[r²SCAN] BiTaO4 (Cm), (010) facet, 7.9 Å thick film: γ_surf = 0.56 J m⁻²